First-principles data

Formula & Space group & Functional & Computed bandgap energy [eV] & experiment \\
\hline
Sr2Si & P63/mmc & HSE06 & 0.0 & - \\
BaO & P63/mmc & r²SCAN & 2.7 & BaO (rocksalt, Fm-3m): band gap = 4.0 eV \\
La9B3C6Br5 & Pmmn & r²SCAN & 0.0 & - \\
Ta2NiRh & P4mm & r²SCAN & 0.0 & - \\